First-principles data

| formula | symmetry | theory | mean density of states in a window of roughly ±0.4 eV centred on EF [states/eV per atom] |
|---|---|---|---|
| PtTe2 | P-3m1 | DFT-HSE06 | 0.309 |